formula, symmetry, system, functional, remark, result
CoAl, No. 221, "suspended (111)-oriented film, 3.02 nm in thickness,, conduction along [10-1] at 300 K, decomposed by atomic-sphere projection, 37 layers of atoms, each face ending in aluminum", DFT (PBEsol), -, "share of the ballistic conductance (layer 19 from the top, Al) 0.2 %"
CoSi, No. 198, "suspended (100)-oriented film, 2.41 nm in thickness,, thickness: 44 atomic layers, termination on both faces: Co/Si cut 0.87 Å above the next Co/Si layer, temperature: 300 K, current direction: more conductive in-plane <100>, projection: atomic spheres", r2SCAN meta-GGA, "magnetic here, unlike the bulk, perhaps spuriously; functionals differ widely on its moments", "share of the ballistic conductance (layer 37 from the top, Co) 6.4 %; share of the ballistic conductance (layer 38 from the top, Si) 0.5 %; share of the ballistic conductance (layer 39 from the top, Si) 0.5 %; share of the ballistic conductance (layer 40 from the top, Co) 6.5 %; share of the ballistic conductance (layer 41 from the top, Co) 12.3 %; share of the ballistic conductance (layer 42 from the top, Si) 1.5 %"